Calculated properties

tungsten molybdenum nitride (WMoN₂) in P3m1, #156 by PW91 (remark: doubtful) -> Fermi-surface average of vF 3.283 10⁵ m/s
L10 CuNi in P4/mmm, #123 by DFT-r2SCAN -> Fermi-surface average of vF 3.224 10⁵ m/s
ZnAuAg2 in Pmm2 by optB88-vdW (remark: doubtful) -> Fermi-surface average of vF 10.68 10⁵ m/s
AgCd in Pm-3m by DFT (LDA) (remark: doubtful) -> Fermi-surface average of vF 14.77 10⁵ m/s
intermetallic NiCu₂Ag in P4/mmm, #123, keeping the NiCu₂Zn lattice by WC (remark: doubtful) -> Fermi-surface average of vF 5.407 10⁵ m/s
CsCl-type AlSc by DFT-PBE (remark: doubtful) -> Fermi-surface average of vF 4.532 10⁵ m/s
VTiSi2 in Cmmm by WC (remark: doubtful) -> Fermi-surface average of vF 3.249 10⁵ m/s
Se (selenium) in Pbam, #55 by PBE+D3(BJ) (remark: doubtful) -> Fermi-surface average of vF 11.28 10⁵ m/s
fcc silver by PW91 -> Fermi-surface average of vF 13.93 10⁵ m/s
intermetallic Ti₂Cd in I4/mmm, #139, under an applied pressure of 1.5 GPa by DFT-PBEsol -> Fermi-surface average of vF 2.915 10⁵ m/s
intermetallic FeCoPtNi in Pmmm, #47, +1.6% [001] uniaxial strain by DFT-PBEsol (remark: doubtful) -> Fermi-surface average of vF 3.420 10⁵ m/s, σ (uniaxial, tension positive) 3.683 GPa
intermetallic Ag₂InSn in Cmmm, #65, (010) plane strained biaxially by +2% by r2SCAN+rVV10 -> Fermi-surface average of vF 11.43 10⁵ m/s
beta1-trinickel silicide, under an applied pressure of 5 GPa by WC -> Fermi-surface average of vF 1.704 10⁵ m/s
TiMoN2 in P-3m1, on the lattice of HfMoN2 by DFT-r2SCAN (remark: doubtful) -> Fermi-surface average of vF 3.259 10⁵ m/s
EuSnNAs in P3m1 by DFT-r2SCAN -> Fermi-surface average of vF 2.683 10⁵ m/s, largest single-site spin moment (m_max) 6.540 μB
HfN (hafnium nitride) in P6₃/mmc, #194, +1.2% [0001] uniaxial strain by DFT-PBE (remark: doubtful) -> Fermi-surface average of vF 5.001 10⁵ m/s